Simulation summary

PBEsol with a finer k-mesh on r2SCAN+rVV10 geometries gives the W/o-Hf0.5Zr0.5O2/W stack in short circuit ((001)-oriented Pca2_1 film, (110)-oriented metal) (8 cation planes thick, ordered alloy, bcc W strained to fit the film, abrupt single-domain model, polarization counted from cubic fluorite, with 1/2 O removed and 1/2 F added for each outermost cation at its top interface, at the bottom electrode) (remark: the same calculation in r2SCAN+rVV10 missed its lab check; includes any change in the interface's bonding) a ΔΦB for electrons (P away from electrode − P toward electrode) of -0.43 eV.

HSE06 predicts that a complex of substitutional aluminum and substitutional nitrogen in diamond-cubic Ge (Fd-3m) (expt. lattice, q = -2, sym. Cs) (remark: the cell may be too small) has a length of the N–Al bond at the defect center in a supercell of 64 lattice sites with single-k-point sampling of 1.877 Å.

HSE06 predicts that cerium at the zinc position in ordered Mg0.5Zn0.5O (Pmc2_1) (alloy with ordered site occupancies) (remark: less sure for a partly filled d or f shell; the host's gap may be too narrow; not checked against measurements) has a double donor level (+1/+2) above Ev of 1.83 eV and a double donor level (+1/+2) below Ec of 2.03 eV.

LAK on r2SCAN geometries gives an H atom (neighbours Ga at 1.73 Å (which has 4 O), In at 2.25 Å (5 O); nearest O at 2.45 and 2.58 Å) at interstitial H (charge -1; as H on metal; nearest metals Ga at 1.7 Å, In at 2.3 Å, Ga at 2.9 Å, Ga at 3.2 Å and In at 3.3 Å) in amorphous oxide of In and Ga in the atomic ratio 3:1 (remark: such values missed their lab check, which had only other elements; a learned potential made the glass; usually not the lowest form at this charge) a ²H quadrupole coupling constant C_Q of 0.055 MHz and an asymmetry ηQ of the quadrupole coupling tensor of 0.08.

PBEsol ΔSCF on r2SCAN+rVV10 geometries predicts that a Cl atom (in Cl4W; bonded to W, and to Mo of the surface) of reacted WCl5 (split into Cl4W (on Mo and O) and Cl (on Mo)) on Mo(110)-(2×1) with 0.5 ML of O in threefold hollow sites (adsorbate coverage of 0.89 per nm²) (remark: its lab check passed, but had no case like this; other products may be lower) has an EB(Cl 2p3/2) (EF = 0, calibrated to one experimental line) of 198.97 eV.

r2SCAN+rVV10 gives the band of the antisymmetric N-H stretch of weakly hydrogen-bonded NH2 bonded to Si (one mode per cell) at the reacting site after the step N-H* + HfCl4 → N-HfCl3* + HCl on β-phase Si3N4 (10-10) surface with areal densities of 4.5 NH2/nm² and 4.5 NH/nm² (supercell cross-section 1.3 nm²) (remark: such values missed their lab check in r2SCAN+rVV10; the product may have lower forms) a wave number (harmonic) of 3507 1/cm and an ω_harm (D in place of H) of 2581 1/cm.

r2SCAN+rVV10 gives polar o-Hf0.5Zr0.5O2 co-doped with cation-site Y (6.25%) and anion-site H (3.12%) (zero stress, one Hf15Zr15Y2O62H2 SQS supercell, best unconstrained minimum-energy path found for switching 32 f.u.) a cell volume per cation at the saddle point of 33.50 Å3 and a theoretical energy band gap (at the transition state) of 4.51 eV.

LAK on r2SCAN geometries predicts that an In atom (bonded to 5 O; 3.87 Å from the defect) at interstitial H (charge -1; as H on metal; nearest metals Ga at 1.6 Å, In at 2.9 Å, In at 3.1 Å, Zn at 3.2 Å and In at 3.3 Å) in amorphous In-Ga-Zn-O (In:Ga:Zn = 10:1:1) (remark: such values missed their lab check, which had only other elements; a learned potential made the glass; the structure isn't a minimum in HSE06; usually not the lowest form at this charge) has a quadrupole coupling constant C_Q of ¹¹⁵In of 184 MHz.

DD-r2SCAN predicts that a complex of magnesium at the gallium position and the gallium vacancy in beta-Ga2O3 (C2/m) (4-fold O-coordinated Ga site (mean distance 1.84 Å) and 6-fold O-coordinated Ga site (mean distance 2.00 Å), total magnetic moment 2 μB for q = -2 and 1 μB for q = -3, metastable configuration for q = -3) (remark: the pair isn't bound at some charges; the host also self-traps holes; its two charges lie on unlike sites; such values missed their lab check) has a vertical transition energy for radiative hole capture, initial charge state -3 of 2.13 eV and a Franck-Condon photoionization energy for hole release from charge -2 of 4.86 eV.

PBE0-D3(BJ)//ωB97X-D3(BJ) gives In(CH3)3 + SiF4 → In(CH3)2F + SiF3CH3 (gas-phase ligand exchange) (remark: not checked against measurements) a ΔH‡ (298 K, singlet path, vs. separated reactants) of 57.6 kJ mol⁻¹.

PBEsol gives V_{Be}-mediated Na_{Be} diffusion in wurtzite BeO (path: the lowest for long-range travel within one plane, charge -3) (remark: the pair may not be bound; not checked against measurements) a barrier height for migration of 1.85 eV, an activation volume for migration (positive when the barrier increases with pressure) of 1.9 Å3, a slope of migration energy vs. tensile biaxial strain in the (001) plane of -89 meV/%, a minimum strain derivative of the migration barrier over orientations, uniaxial stress along [100] (tensile strain positive) of -81 meV/% and an upper limit over orientations of the slope of hopping barrier versus tensile strain, uniaxial loading along [100] of 5 meV/%.

BEEF-vdW on rev-vdW-DF2 geometries predicts that an ordered monolayer of the aminosilane C10H17NSi (O-H* + R-SiMe2(NMe2) → O-SiMe2R* + HNMe2, R = phenyl) on hydroxylated rutile SnO2(110), with 4.7 terminal OH and 4.7 bridging OH per nm² (2.33 molecules/nm², 1 per cell) (remark: this kind of calculation missed its lab check; sensitive to the slab's thickness; such changes were mostly too negative) has a work function change upon coating (vacuum level shift, no band bending) of -0.30 eV.

HSE06 predicts that a complex of hafnium at the aluminum position and zirconium at the aluminum position in w-AlN (charge -1, spin 1/2, about Cs symmetry, nucleus: Zr with 5 N at 2.11 to 2.67 Å, part of the defect and with the most spin) (remark: not checked against measurements; the sign means little, as η is near 1) has a quadrupolar coupling constant of ⁹¹Zr of 26.9 MHz and an asymmetry of the EFG tensor of 0.95.

r2SCAN predicts that the 11 non-hydroxyl O atoms (those within 4 Å of the defect) at interstitial H (charge +1; as a hydroxyl; nearest metals In at 2.6 Å, In at 2.7 Å, In at 2.7 Å, In at 2.8 Å and In at 2.9 Å) in amorphous oxide of In and Zn in the atomic ratio 1:1 (remark: not checked against measurements; a learned potential made the glass; without the cell's charged background, about 0.2 eV higher per unit of positive charge) has a mean O 1s ΔBE (initial state, same atoms, defective minus defect-free) of 0.10 eV.

HSE06 predicts that a complex of niobium at the zirconium position and strontium at the zirconium position in monoclinic O2Zr (P2_1/c) (charge 0, spin 1/2, about C1 symmetry, nucleus: Zr with 7 O at 2.03 to 2.25 Å, 3.12 Å from the atom with the most spin) (remark: this charge is never the stable one; the isotropic part lacks core polarization) has a ⁹¹Zr anisotropic hyperfine coupling constant b (A∥ = a + 2b) of 0.19 MHz.

PW6B95-D3(BJ)//ωB97X-D3(BJ) gives the initial complex of SiH2(OCH3)2 with BH3 on the gas-phase ligand-exchange pathway to SiH3OCH3 + BH2OCH3 (singlet state) (remark: not checked against measurements) an enthalpy relative to the separated reactants at 298 K of -77.9 kJ mol⁻¹.

r2SCAN gives an In atom (bonded to 5 O; 3.67 Å from the defect) at an O vacancy (charge 0; the missing O was bonded to 2 In and 2 Zn; nearest metals In at 1.2 Å, Zn at 2.0 Å, In at 2.5 Å, Zn at 2.7 Å and Zn at 3.6 Å) in amorphous oxide of In and Zn in the atomic ratio 1:5 (remark: not checked against measurements; a learned potential made the glass; with the core hole its sign may differ) a ΔEB(In 1s, initial state) with respect to the pristine-film In average of 0.34 eV and an initial-state contribution to the In 1s binding energy shift, referenced to the same atom with no defect present of 0.08 eV.

r2SCAN gives an O atom (neighbours Zn at 1.88 Å (which has 3 O), Zn at 1.99 Å (4 O), In at 2.25 Å (6 O), In at 2.53 Å (5 O); 2.4 Å from the defect) at an O vacancy (charge +2; the missing O was bonded to 1 Ga and 3 Zn; nearest metals Zn at 2.1 Å, Zn at 2.3 Å, Ga at 2.9 Å, Zn at 2.9 Å and Zn at 3.4 Å) in amorphous In-Ga-Zn-O (In:Ga:Zn = 1:1:2) (remark: such values missed their lab check; a learned potential made the glass) a ¹⁷O quadrupolar coupling constant C_Q of 2.78 MHz and an asymmetry ηQ of the quadrupole coupling tensor of 0.53.

HSE06 ΔSCF on r2SCAN geometries predicts that the beryllium interstitial in alpha-GaN (charge +2, atom: Ga with 4 N at 1.87 to 2.03 Å and 1 Be at 2.26 Å, 2.3 Å from the defect) (remark: such values missed their lab check, which had only other elements) has a ΔEB(Ga 2p) relative to the perfect crystal of 1.31 eV.

RPBE//r2SCAN+rVV10 predicts that the ligand transfer F* + TiBr4 → Br* + TiFBr3, which hands Br to a top Zr atom (originally bonded to 6 F) on ZrF4(100) in the β phase (1.54 nm^2 surface supercell) (remark: r2SCAN+rVV10 missed its lab check on barriers; a higher saddle may lie on the way; a more strongly bound state lies off this path; the saddle may be that of another motion) has a max_(i<j) (Ej − Ei) along the reaction path, including desorption of 1.10 eV.

HSE06 predicts that C on Ga's site with added H near the interface of Al2O3 on cation-terminated In0.5Ga0.5As(001) (2.9 Å into the In0.5Ga0.5As from interface 1, its upper cation-terminated (001) face against Al2O3) (remark: one site in one model; includes a wider rearrangement of the stack; the defect moves or rebonds away from this site; not checked against measurements) has an energy required to remove the H atom to a free neutral atom at fixed defect charge 0 of 3.94 eV, an energy required to remove the H atom to a free neutral atom at fixed defect charge -1 of 2.88 eV, a binding energy with respect to free atomic hydrogen (positive if favorable) for a Fermi level at the In0.5Ga0.5As valence band edge of 3.31 eV, an energy cost of removing the bound H as a free atom with EF at mid-gap of In0.5Ga0.5As of 3.29 eV and an Eb vs. free H atom (EF = Ec of In0.5Ga0.5As, > 0 if bound) of 3.55 eV.

PW6B95-D3(BJ)//ωB97X-D3(BJ) gives the product complex of the gas-phase protolysis Nb((CH3)3CN)(N(CH3)2)3 + HI → Nb((CH3)3CN)(N(CH3)2)2I + HN(CH3)2 (singlet state) (remark: not checked against measurements) an enthalpy relative to the separated reactants at 298 K of -158.5 kJ mol⁻¹.

DD-PBE0 on HSE06 geometries predicts that a complex of a carbon antisite on the silicon site and nitrogen at the carbon position in 4H-CSi (4H polytype, charge 0, spin 1/2, on the hexagonal site of C and the quasi-cubic site of Si, about Cs symmetry, nucleus: Si with 4 C at 1.88 to 1.91 Å, 2.66 Å from the atom with the most spin) has a ∫(ρ↑ − ρ↓) dV over the atom's Voronoi cell of 0.039 electrons.

r2SCAN gives a freestanding 1.08-nm-thick (0001)-oriented thin film of Os (P6_3/mmc) (thickness: 5 atomic layers, adsorbate: O (ordered, top side only), coverage: 7.7 atoms/nm²) an optimized spacing between layers 1 and 2, counted from the top surface of 2.126 Å, an optimized spacing between layers 2 and 3, counted from the top surface of 2.189 Å and an optimized spacing between layers 3 and 4, counted from the top surface of 2.168 Å.